First-principles data

At the DFT-PBEsol level, the neutral chlorine vacancy (V_Cl) in PbFCl-type yttrium oxychloride (24-atom host supercell) shows a calculated widest gap near the Fermi level of 3.375 eV and a calculated gap between filled and empty levels of 0.298 eV.

According to WC, the (001) surface of CdSe2O5 (#15) (13.1-Å-thick slab) (remark: doubtful: it includes the strain energy of another functional's geometry) has a surface energy of 0.24 J/m².